tetragonal Ta₂WRu₅B₂ (P4/mbm) by r2SCAN -> absorption of a small sphere in water (400 to 700 nm) 5.6 μm²/μm³, absorption of a small sphere in water (700 to 1350 nm) 2.8 μm²/μm³
Zr2RuGe2 (C2/m) by r2SCAN -> absorption of a small sphere in water (400 to 700 nm) 12 μm²/μm³, absorption of a small sphere in water (700 to 1350 nm) 4.9 μm²/μm³
CaCoPt2Si2 (Cmmm) by r2SCAN -> absorption of a small sphere in water (400 to 700 nm) 20 μm²/μm³, absorption of a small sphere in water (700 to 1350 nm) 5.0 μm²/μm³
BiInO2 (P63/mmc) by r2SCAN -> absorption of a small sphere in water (400 to 700 nm) 26 μm²/μm³, absorption of a small sphere in water (700 to 1350 nm) 2.2 μm²/μm³